Computed values

DFT-r2SCAN predicts that C on O's site with added H near the interface of amorphous SiO2 on amorphous InGaZnO4 (2.2 Å into the amorphous InGaZnO4 from interface 2) (remark: one site in one model; includes a wider rearrangement of the stack; an unsure charge correction; the passivant doesn't stay bonded at the defect; not checked against measurements) has a binding energy versus interstitial H 6.0 Å into amorphous InGaZnO$_4$, positive if bound, p-type limit with E$_F$ at the a-InGaZnO$_4$ VBM of -0.46 eV, a binding energy (positive if bound) relative to interstitial H 6.0 Å into the amorphous InGaZnO$_4$, Fermi level at mid-gap of amorphous InGaZnO$_4$ of -0.46 eV and a binding energy (positive if bound) relative to interstitial H 6.0 Å into the amorphous InGaZnO$_4$, Fermi level at the CBM of amorphous InGaZnO$_4$ of -0.46 eV.